Computed values

* Ag2SnPbTe4 (space group Fmm2): PET-OMat-S (machine-learned potential) modulus of rigidity (Hill average) 3.84 GPa, Young's modulus E in the Hill approximation 11.06 GPa, Poisson's ratio (Voigt–Reuss–Hill average) 0.441, longitudinal wave speed cL in a polycrystal 2.501 km s⁻¹, polycrystalline transverse sound velocity 0.811 km s⁻¹, ΘD (elastic) 82.18 K
* Al6NP4As (space group P3m1): GGA-PBEsol modulus of rigidity (Hill average) 37.06 GPa, Young's modulus E in the Hill approximation 97.81 GPa, C11 134.1 GPa, C12 75.87 GPa, C13 51.68 GPa